unsupported (011) nanosheet comprising 8 cationic layers of orthorhombic Pca21-Hf0.5Zr0.5O2, polar axis c, Hf and Zr in alternate planes, with 3 HCl taken up on each face per 37 Å² cell | one-shot HSE06 on r2SCAN+rVV10 orbitals and geometries (remark: not checked against measurements; it may have no barrier to the lower form; some molecules are loosely bound and turn easily; sensitive to the arrangement of H; only metastable; the k-mesh can miss a band edge) | electron affinity (from the bulk band edge, polarization's positive face): 2.73 eV | electron affinity (from the bulk band edge, polarization's negative face): 4.93 eV